AM05+U+SOC predicts that tetragonal Cs5CoSeO2 (space group P4/mmm, no. 123) has a net magnetic moment μ of 0.22 μ_B/atom.
HSE predicts that tetragonal Li4Sr4Bi3Sb (lithium strontium bismuth antimonide) (space group I4mm, no. 107) (-0.75% uniaxial strain along [100]) has a volume of 28.8 Å^3/atom.
GFN1-xTB (tight binding) gives tetragonal Nb8Fe intermetallic (space group I4/mmm, no. 139) a volume of 18.1 Å^3/atom.
r²SCAN predicts that Z-phase NbCrN (+1% uniaxial strain along [110]) has a calculated energy band gap of 0.00 eV.
HSE06+D3 gives monoclinic thiourea (CH4N2S) (space group P2_1/c, no. 14) an average electron effective mass of 1.11 mₑ.
r²SCAN predicts that In4Al3Sb2As5 (space group R3m) (-0.8% biaxial strain in the (10-10) plane) has a volume of 27.6 Å^3/atom.
PET-MAD-S 1.6 (machine-learned potential) gives monoclinic ordered Rb0.5Li1.5S (space group C2/m, no. 12) (+0.75% biaxial strain in the (100) plane) a volume of 21.0 Å^3/atom.
vdW-DF-cx gives hexagonal SrMgAl4 intermetallic (space group P6/mmm, no. 191) a formation energy per atom of -0.20 eV per atom.
vdW-DF2 predicts that vanadium aluminum carbide MAX phase (-1.6% biaxial strain in the (11-20) plane) has a calculated energy band gap of 0.00 eV. Experiment gives unstrained V2AlC (MAX phase, P63/mmc) a band gap of 0 eV (a metal, no gap).
r²SCAN+D3(BJ) predicts that rhombohedral TaWS2Se2 (space group R3m, no. 160) has a density of states N(E) averaged over approximately EF ± 0.2 eV of 0.411 states/eV per atom.
PET-OMat-S (machine-learned potential) predicts that Ta2Nb2C5 (space group Cm) (+2.4% biaxial strain in the (001) plane) has a strain-induced change in total energy of 22.42 meV/atom and a mean in-plane stress σ∥ (positive = tensile) of 11.92 GPa.
HSE06@PBE gives orthorhombic HfSnO4 (hafnium tin oxide) (space group Pmn2_1, no. 31) a calculated energy band gap of 4.12 eV.